When CaGeSe4Tl2 in I-42m is calculated with hybrid DFT (HSE06), the V/N is 29.0 A^3/atom.

We ran DFT (PBEsol) on KYS2 in P-3m1 (on the lattice of KBiS2) (remark: without LO-TO splitting) and found that its maximum zone-center phonon frequency (no LO-TO splitting) is 255 cm^-1.

When CrSc5 in Cmmm is calculated with hybrid DFT (HSE06) (remark: not the ground state), the density of states N(E) averaged over approximately EF ± 0.2 eV is 0.679 states/eV per atom, the spin polarisation of the electronic states near the Fermi level is 9.49 % and the maximum local spin moment is 3.927 Bohr magnetons.

We ran GAM on CaN2 in I4/mmm (on the lattice of SrN2) and found that its in-plane ρλ product is 17.03 10⁻¹⁶ Ω m² and its product of resistivity and electron mean free path along the c direction is 8.062 10⁻¹⁶ Ω m².

When α-PbO2-type GeO2 in Pbcn is calculated with DFT (r2SCAN), the εs is 13.0. In the lab, GeO2 (phase not stated) shows a static permittivity of 7.44 (in the basal plane, 298 K, infrared).

We ran rev-vdW-DF2 on AsLiMgPt in F-43m (on the lattice of LiMgPtSb) and found that its density of states N(E) averaged over approximately EF ± 0.2 eV is 0.195 states/eV per atom and its average Fermi velocity is 5.929 10⁵ m/s.

We ran sX-LDA on B1 GaN (-1% uniaxial strain along [001]) and found that its calculated direct gap Eg,dir is 3.631 eV. Experimentally, unstrained GaN (wurtzite, P63mc) has a band gap of 3.45 eV (298 K).

When Al5Rh3 in P-6m2 is calculated with BEEF-vdW (remark: doubtful), the density of states N(E) averaged over approximately EF ± 0.2 eV is 0.541 states/eV per atom.

We ran r2SCAN+rVV10 on MoNb5 in Cmmm and found that its calculated bandgap energy is 0.00 eV.

We ran DFT (PBEsol) on Ce3CrN in Pm-3m (on the lattice of Ce3AlN) (remark: doubtful) and found that its magnetic moment is 0.40 μ_B/atom.

We ran PBEsol+DMFT on Cu3Mo in Pmmm and found that its max. long-lived d moment (PM state) is 0.253 Bohr magnetons, its largest instantaneous d-shell magnetic moment is 1.794 Bohr magnetons and its ratio of the quasiparticle effective mass to the band mass is 1.147.

When BKMgN2 in I-4m2 is calculated with EV93, the average ε∞ is 3.194 and the isotropically averaged refractive index n(λ → ∞) is 1.787.

When C2Hf3N2Nb in Cmmm is calculated with mBEEF, the density of states N(E) averaged over approximately EF ± 0.2 eV is 0.290 states/eV per atom.

We ran hybrid DFT (HSE06) on Ga3In3P4Sb2 in Cm and found that its ΔHf is -0.29 eV/atom.

We ran r2SCAN+D3(BJ)-ATM on AuCsTe2Zn in Cmme and found that its V/N is 34.2 A^3/atom.

We ran r2SCAN+rVV10 on MnO4Pt in P-1 (remark: doubtful) and found that its conduction-band effective mass is 1.36 m_0.